DFT results

formula & system & method & remark & result \\
\hline
the reaction CH3CH2CH2CH2* → CH3CH2CH2CH* + H* on Si-terminated HfSi(210) (axes b < c < a) & - & optB88-vdW//rev-vdW-DF2 & the same calculation in rev-vdW-DF2 missed its lab check & activation barrier from the adsorbed reactant 0.85 eV \\
elementary step CCH2CH2CCCHCHC* → CCH2CH2C* + CCHCHC* on Ir(111) at an N precoverage of 3.9 nm⁻² & simulation cell of 1.03 nm² in the surface plane & r2SCAN+rVV10//rev-vdW-DF2 & the same calculation in rev-vdW-DF2 missed its lab check on clean surfaces' barriers & activation barrier from the adsorbed reactant 1.69 eV; reverse activation barrier from the separately adsorbed products 1.72 eV; energy of the transition state less that on the clean surface, both relative to the gas 1.42 eV \\